Simulation summary

Q: What does HSEsol give for Ba3CaMg(001) (Cmcm, no. 63) (9.3 Å thick film) (remark: doubtful: it includes the strain energy of another functional's geometry)?
A: The E_surf is 0.36 J m⁻².

Task: estimate the PBEsol result for Nb6Cr7 (R-3m, no. 166).
Answer: formation enthalpy 0.01 eV per atom

Task: estimate the HSE06 result for SrNiGe2 (R-3m, no. 166).
Answer: calculated band gap 0.00 eV

Q: What does r²SCAN+rVV10 give for cotunnite-type zirconia?
A: The median energy of optical transitions is 8.366 eV.

Q: What does PBEsol give for Zn5CdS2SeTe3 (Cm, no. 8)?
A: The volume per atom is 24.9 Å³ per atom.

Task: estimate the r²SCAN+SOC result for a silver atom occupying a palladium lattice site (AgPd) (5-fold site) in La2Pd3InSi4 (P-4m2, no. 115) (1/12 substitution) (remark: doubtful: it includes the strain energy of another functional's geometry).
Answer: ΔE_sub 1.82 eV

Task: estimate the r²SCAN result for a selenium atom occupying an arsenic lattice site (SeAs) (site 3 of 3) in In2Al2As3Sb (Pmm2, no. 25) (1/12 substitution).
Answer: lattice parameter a 4.240 Å, unit-cell edge length b 4.285 Å, length of lattice vector c 12.04 Å, average distance from the dopant site to its 4 nearest neighbors 2.672 Å and relative change in mean atomic volume 1.043 %

Task: estimate the HISS result for MgHfCuZn(110) (F-43m, no. 216) (6.7 Å thick film).
Answer: density of states within about 0.2 eV of the Fermi energy 0.556 states/eV per atom

Q: What does HSE06 give for CaCu2Ge (P63/mmc) (remark: doubtful: it includes the strain energy of another functional's geometry)?
A: The formation enthalpy is -0.30 eV per atom.

Q: What does AM05 give for LuLi3Ag2 (C2/m, no. 12)?
A: The density of states within about 0.4 eV of the Fermi energy is 0.533 states/eV per atom.

Task: estimate the MACE-MPA-0 (machine-learned potential) result for a titanium atom occupying a niobium lattice site (Ti_{Nb}) in NbV2 (Fd-3m, no. 227) (1/8 substitution).
Answer: ΔE_sub 0.46 eV

Task: estimate the r²SCAN result for HfMoSi4 (P4/mmm).
Answer: lattice parameter a 3.221 Å and length of lattice vector c 8.436 Å

Q: What does r²SCAN+D3(BJ)-ATM give for neutral nitrogen on the silicon site (NSi) in Ti2SiN (P6_3/mmc, no. 194) (relative to the pure elements, supercell of 32 atoms)?
A: The E_f is 1.07 eV.

Task: estimate the r²SCAN+D3(BJ) result for a neutral Nb vacancy (4-fold site) in Nb2W2S7Te (P1) (24-atom cell).
Answer: density of states within about 0.4 eV of the Fermi energy 0.352 states/eV per atom

Q: What does r²SCAN give for neutral antimony on the nickel site (SbNi) in Ni3Sb (Pm-3n, no. 223) (32-atom supercell)?
A: The density of states within about 0.4 eV of the Fermi energy is 0.779 states/eV per atom.

Task: estimate the TM result for K3YCl6 (R-3, no. 148) (remark: doubtful).
Answer: hole eff. mass (directional harmonic avg.) 1.534 m₀

Q: What does TASK give for a 2D form of MgPbBr4 (P2/m, no. 10) (2-layer slab) (remark: doubtful)?
A: The m_e* is 1.17 m₀.

Q: What does HSE06 give for Zr4TiC5 (C2/m, no. 12)?
A: The density of states within about 0.4 eV of the Fermi energy is 0.111 states/eV per atom.

Q: What does HISS give for a neutral gold vacancy (VAu) (site 2 of 3) in NiAu5Cu6 (Cmmm, no. 65) (36-atom supercell)?
A: The density of states within about 0.4 eV of the Fermi energy is 0.211 states/eV per atom.

Q: What does r²SCAN give for CaMgGe4O10 (Pmc2_1, no. 26)?
A: The volume per atom is 10.5 Å³ per atom.

Q: What does GAM give for La4Te3S5 (P2, no. 3)?
A: The formation enthalpy is -1.30 eV per atom.

Task: estimate the SG4 result for Hf3ZrSe6 (R-3, no. 148) (remark: doubtful: it includes the strain energy of another functional's geometry).
Answer: formation enthalpy -1.30 eV per atom

Q: What does PBEsol give for Hf2Bi (I4/mmm, no. 139)?
A: The density of states within about 0.4 eV of the Fermi energy is 0.772 states/eV per atom.

Q: What does AM05 give for the (010) surface of Sc2Ni2Si (C2/c) (7.5 Å film)?
A: The density of states within about 0.2 eV of the Fermi energy is 0.810 states/eV per atom.

Q: What does r²SCAN+D3(BJ) give for a 2D form of Ta4WSe10 (Cm, no. 8) (2-layer slab)?
A: The work function is 5.43 eV.

Q: What does r²SCAN give for Nb3VN4 (P3m1, no. 156)?
A: The density of states within about 0.4 eV of the Fermi energy is 0.448 states/eV per atom.

Task: estimate the r²SCAN result for rutile chromium dioxide(100) (P4_2/mnm, no. 136) (6.6 Å thick film).
Answer: E_surf 1.36 J m⁻²

Task: estimate the PET-OMat-S (machine-learned potential) result for a neutral Au-on-Ge antisite (next to 2 Au and 1 Ge) in Ba4Au5Ge3 (Cm) (36-atom cell, from the pure elements).
Answer: E_f -0.07 eV

Q: What does SG4 give for a neutral tungsten vacancy (VW) (site 3 of 6) in TaNbW14 (Cmmm, no. 65) (32-atom supercell)?
A: The density of states within about 0.4 eV of the Fermi energy is 0.507 states/eV per atom.

Q: What does vdW-DF3-opt1 give for Ba2SrAlO (P4/mmm, no. 123)?
A: The volume per atom is 30.0 Å³ per atom.

Q: What does HSE06 give for diamond-cubic Ge (Fd-3m)?
A: The calculated largest energy gap near the Fermi level is 0.985 eV and the calculated ε(lowest unoccupied) − ε(highest occupied) is 0.985 eV.

Task: estimate the r²SCAN result for Sc5Co (C2/m, no. 12).
Answer: density of states within about 0.2 eV of the Fermi energy 1.199 states/eV per atom